We ran full matrix elements in PBEsol, on HSE06's bands on Ba4As2Te [I-42d] (carriers: electrons) and found that its full-matrix-element electron mobility is 40 cm² V⁻¹ s⁻¹.